1. As DB (backed by 2 Ga) near the Al$_{2}$O$_{3}$/GaAs(001) interface (As-terminated GaAs), 0.7 Å into the GaAs from interface 1, the upper As-terminated (001) face of GaAs against Al2O3, total charge 0, reaction: among the atoms of As-H + HF, a step that breaks As-H and F-H and forms As-As and H-H: RPBE (remark: one path at one site in one model; not checked against measurements) energy of the final state with respect to the neutral passivated site alone and a free HF molecule -1.07 eV